Simulation summary

## La2BiAsO4Te2 [#38]
DFT-r2SCAN results
remark: without LO-TO splitting
highest Γ-point phonon frequency: 545 cm^-1

## AgC5N6H3 [#14], +2.4% [001] uniaxial strain, lateral dimensions fixed
DFT-PBEsol results
remark: without LO-TO splitting
highest Γ-point phonon frequency: 3070 cm^-1